Simulation summary

Formula  Space group  Case  Theory  Remark  Result
Ca₂Pd₂Bi  P4/mbm  (100) face, 11.6 Å film  r2SCAN+rVV10+SOC  doubtful  mean density of states in a window of roughly ±0.2 eV centred on E_F 0.412 states/eV per atom
rock-salt InAs  Fm-3m  Se substituting for As, 1 in 16  MS-PBEl  doubtful  mean density of states in a window of roughly ±0.4 eV centred on E_F 0.521 states/eV per atom
TiNiSi₂  P4/nmm  (100) face, 10.7 Å film  HSE06  -  computed band gap 0.00 eV
ordered Sc₃Ga₀.₂₅Al₀.₇₅  P4/mmm  -  PBEsol  -  length of lattice vector a 4.362 angstrom; c-axis length 17.44 angstrom
Hf3Co2Zn3  P-62m  (10-10) surface, 11.6 Å film  HSE06  -  mean density of states in a window of roughly ±0.2 eV centred on E_F 0.569 states/eV per atom
MgAuIn  -  (110) film, about 9 Å thick  PBEsol+D3(BJ)  -  work function 4.16 eV
Zr₂AuAl₃  R-3m  neutral missing Au atom, 48-atom cell, from the pure elements  r2SCAN  -  energy of formation 3.04 eV
Zn₃In₂Ge₃N₈  Pm  -  DD-r2SCANH+SOC  -  computed max. energy gap near E_F 1.458 eV; computed HOMO-LUMO gap 1.458 eV
CuAl8  -  (100) film, about 8 Å thick ({110} on the underlying cubic axes), with Ga for the outermost Al  PBEsol  doubtful  mean density of states in a window of roughly ±0.2 eV centred on E_F 0.361 states/eV per atom
La3YSn4  Cm  -  r2SCAN  -  average distance between La and its 7 nearest neighbours 3.376 angstrom; average distance between Y and its 7 nearest neighbours 3.351 angstrom
NiAl₄  I4/mmm  (110) face, 3.9 Å film  PBEsol  -  work function 4.50 eV
In2S2Se  -  neutral S vacancy in a sheet, 35-atom cell, from the pure elements  PBEsol  -  energy of formation 1.56 eV
Pt₆NiZn₂  Fmmm  -  r2SCAN+SOC  -  mean density of states in a window of roughly ±0.4 eV centred on E_F 0.787 states/eV per atom
Zr₆PdIn  I4/mmm  -  PBEsol  -  bulk modulus B_0 110 GPa
W₇Mo₅  C2/m  -  HSE06  doubtful: it includes the strain energy of another functional's geometry  heat of formation 0.00 eV per atom
γ-H₄NI  -  -  r2SCAN+SOC  -  computed lowest direct band-gap energy E_dir 4.122 eV